{"compound": "interstitial N at the Σ3 (111)[1-10] symmetric tilt grain boundary in fluorite NiSi2", "system": "most favorable interstitial site, 1 solute per 0.88 nm² of boundary", "method": "r²SCAN", "remark": "not checked against measurements", "segregation energy relative to an interstitial site in bulk NiSi₂ (negative = favourable) [eV]": -0.80}
{"compound": "rock salt GaN with Ca on 25% of the cation sites and Zr on 25% of the cation sites", "system": "stress-free, one quasi-random Ga24Ca12Zr12N48 cell", "method": "r²SCAN+rVV10", "remark": "not checked against measurements", "a [Å]": 4.569}